Task: estimate the DFT-r2SCAN result for Zr4AgAu3 (P4mm).
Answer: Im ε_inter at ħω = 3 eV 14 and Im ε_inter at ħω = 5 eV 9.1

Q: What does DFT-r2SCAN give for MnNiPtIn (F-43m)?
A: The Im ε_inter at ħω = 0.5 eV is 25, the Im ε_inter at ħω = 0.75 eV is 15, the Im ε_inter at ħω = 1 eV is 9.4, the Im ε_inter at ħω = 1.25 eV is 9.5, the Im ε_inter at ħω = 1.5 eV is 9.6 and the Im ε_inter at ħω = 2 eV is 11.

Q: What does r²SCAN+rVV10 give for La4Y3ScSe8 (R-3m)?
A: The Im ε_inter at ħω = 0.5 eV is 28, the Im ε_inter at ħω = 0.75 eV is 6.5, the Im ε_inter at ħω = 1 eV is 3.2, the Im ε_inter at ħω = 1.25 eV is 2.6, the Im ε_inter at ħω = 1.5 eV is 2.2 and the Im ε_inter at ħω = 2 eV is 2.6.

Q: What does DFT-r2SCAN give for Y2Ni3B6 (Cmmm)?
A: The Im ε_inter at ħω = 0.5 eV is 49, the Im ε_inter at ħω = 0.75 eV is 35, the Im ε_inter at ħω = 1 eV is 35, the Im ε_inter at ħω = 1.25 eV is 35, the Im ε_inter at ħω = 1.5 eV is 29 and the Im ε_inter at ħω = 2 eV is 17.

Q: What does DFT-r2SCAN give for Sr2Pt3InSn4 (P-4m2)?
A: The Im ε_inter at ħω = 0.5 eV is 66, the Im ε_inter at ħω = 0.75 eV is 32, the Im ε_inter at ħω = 1 eV is 22, the Im ε_inter at ħω = 1.25 eV is 19, the Im ε_inter at ħω = 1.5 eV is 16 and the Im ε_inter at ħω = 2 eV is 16.

Q: What does DFT-r2SCAN give for Mg2Pd3Si (Cmmm)?
A: The Im ε_inter at ħω = 0.5 eV is 55, the Im ε_inter at ħω = 0.75 eV is 40, the Im ε_inter at ħω = 1 eV is 22, the Im ε_inter at ħω = 1.25 eV is 13, the Im ε_inter at ħω = 1.5 eV is 8.4 and the Im ε_inter at ħω = 2 eV is 5.3.

Q: What does DFT-r2SCAN give for Zr2PdAs2 (P6_3/mmc)?
A: The Im ε_inter at ħω = 0.5 eV is 63, the Im ε_inter at ħω = 0.75 eV is 48, the Im ε_inter at ħω = 1 eV is 34, the Im ε_inter at ħω = 1.25 eV is 29, the Im ε_inter at ħω = 1.5 eV is 25 and the Im ε_inter at ħω = 2 eV is 19.

Q: What does DFT-r2SCAN give for ThRuAsN (P4/nmm)?
A: The Im ε_inter at ħω = 3 eV is 10 and the Im ε_inter at ħω = 5 eV is 11.

Q: What does DFT-r2SCAN give for Nb3Rh2Pt3 (Pmmm)?
A: The Im ε_inter at ħω = 3 eV is 24 and the Im ε_inter at ħω = 5 eV is 11.

Task: estimate the DFT-r2SCAN result for Ti5Ta2Co2Zn (P4/mbm).
Answer: Im ε_inter at ħω = 0.5 eV 77, Im ε_inter at ħω = 0.75 eV 45, Im ε_inter at ħω = 1 eV 37, Im ε_inter at ħω = 1.25 eV 30, Im ε_inter at ħω = 1.5 eV 30 and Im ε_inter at ħω = 2 eV 25

Task: estimate the DFT-r2SCAN result for Y2Pt4InAl (P-3m1).
Answer: Im ε_inter at ħω = 0.5 eV 77, Im ε_inter at ħω = 0.75 eV 53, Im ε_inter at ħω = 1 eV 29, Im ε_inter at ħω = 1.25 eV 24, Im ε_inter at ħω = 1.5 eV 18 and Im ε_inter at ħω = 2 eV 13

Task: estimate the DFT-r2SCAN result for Mg5TiRh6 (Cmmm).
Answer: Im ε_inter at ħω = 3 eV 13 and Im ε_inter at ħω = 5 eV 6.9

Q: What does DFT-r2SCAN give for PdCu2Zn3 (P4/mmm)?
A: The Im ε_inter at ħω = 0.5 eV is 44, the Im ε_inter at ħω = 0.75 eV is 41, the Im ε_inter at ħω = 1 eV is 25, the Im ε_inter at ħω = 1.25 eV is 17, the Im ε_inter at ħω = 1.5 eV is 8.8 and the Im ε_inter at ħω = 2 eV is 4.4.

Task: estimate the DFT-r2SCAN result for Ni3Au2Ga2 (R-3m).
Answer: Im ε_inter at ħω = 0.5 eV 51, Im ε_inter at ħω = 0.75 eV 38, Im ε_inter at ħω = 1 eV 26, Im ε_inter at ħω = 1.25 eV 24, Im ε_inter at ħω = 1.5 eV 17 and Im ε_inter at ħω = 2 eV 13

Q: What does DFT-r2SCAN give for TaNb3N (P2/m)?
A: The Im ε_inter at ħω = 3 eV is 17 and the Im ε_inter at ħω = 5 eV is 12.

Q: What does r²SCAN+rVV10 give for PdSeS (P3m1)?
A: The Im ε_inter at ħω = 3 eV is 10 and the Im ε_inter at ħω = 5 eV is 3.1.